Calculated properties

binary-encounter-Bethe (BEB) theory on Hartree-Fock orbitals with an ωB97M-V threshold predicts that gaseous SnEt (name: ethyltin) (remark: this method missed its lab check) has a maximum total electron-impact ionization cross section of 10.8 Å².
binary-encounter-Bethe (BEB) theory on G0W0 levels//ωB97X-D3(BJ) gives gaseous HfCl3(NH3) (name: amminetrichlorohafnium) (remark: not checked against measurements) a maximum total electron-impact ionization cross section of 18.6 Å² and an electron impact energy at maximum σ_ion of 67 eV.